PBEsol run on a-Si₃N₄ surface model with NH₂ and NH terminations (areal densities of 4.3 and 4.3 nm⁻², respectively), band of the N-H stretch of NH bonded to two Si (one mode per cell) at the reacting site before the step N-H* + Hf(NMe2)4 → N-Hf(NMe2)3* + HNMe2, cell area 1.2 nm² (remark: not checked against measurements; one small patch, and a learned potential made the glass) finished: infrared intensity per cell for polarization perpendicular to the surface = 4.0 km/mol
PBEsol run on α-cristobalite SiO2(101) with 4.9 single silanols per nm², band of the C-C stretch of CH3 bonded to C (mixed with the Si-O stretch of O bonded to C and Si; O-C stretch of CH2 bonded to C and O; one mode per cell) at the reacting site after the step O-H* + SiMe3(OEt) → O-SiMe2(OEt)* + CH4, 1.6 nm² cell (remark: not checked against measurements; the product may have lower forms; rough, from few k-points) finished: in-plane IR intensity per cell (x + y) = 88 km/mol
rev-vdW-DF2 run on otherwise H-terminated Si(110), band of the rock of BH2 bonded to Ge (mixed with the bend of SiH bonded to Ge and two Si; one mode per cell) at the reacting site after the step BH3(g) → BH2* + H* (at two bonded surface atoms (bare Ge and bare Ge)), cell area 1.3 nm² (remark: not checked against measurements; the product may have lower forms) finished: infrared intensity per cell for polarization perpendicular to the surface = 0.0 km/mol
r2SCAN+rVV10 run on bare a-InGaZnO₄ (amorphous InGaZnO₄) surface, band of the umbrella of CH3 bonded to Al (the higher in wavenumber of 2 such; one mode per cell) at the reacting site before the step AlMe2* → AlMe* + Me* (earlier: AlMe3 monomer dissociates at its bond to Me), cell area 1.2 nm² (remark: not checked against measurements; one small patch, and a learned potential made the glass) finished: infrared intensity per cell for polarization perpendicular to the surface = 5.0 km/mol